First-principles data

At the r²SCAN+rVV10 level, K2CsTeF [P4/mmm] shows a mean atomic volume of 32.4 Å³ per atom.
According to r²SCAN+rVV10, ScYSe3 [R3] has a mean atomic volume of 26.6 Å³ per atom.
According to r2SCAN, Pd3Ni [Cmcm] has a mean atomic volume of 14.1 Å³ per atom.
According to r²SCAN+rVV10, GaFeCs2S4 [C2] has a mean atomic volume of 29.8 Å³ per atom.
According to r2SCAN, Al12RhMg16 [R3m] has a mean atomic volume of 19.2 Å³ per atom.
At the r2SCAN level, Al2Ga6Zn [P-6m2] shows a mean atomic volume of 17.1 Å³ per atom.
At the r2SCAN level, SnZn16Sc2 [R3m] shows a mean atomic volume of 15.5 Å³ per atom.
At the r2SCAN level, Zn2Co3Ti [Cmmm] shows a mean atomic volume of 12.2 Å³ per atom.